{"formula": "CrO2", "sg": "C2/m", "case": "element: Li", "xc": "r2SCAN", "mean binding energy of lithium in the interstices [eV atom⁻¹]": 3.53, "average Li intercalation voltage [V]": 3.53, "volumetric swelling on lithium uptake [%]": 3.1, "ΔE vs. competing phases (Li-filled host) [meV per atom]": 14, "V_avg for Li intercalation [V]": 3.53}
{"formula": "LaAcCl6", "sg": "P2_1/m", "xc": "r2SCAN+rVV10", "magnetic moment per atom [μB per atom]": 0.00}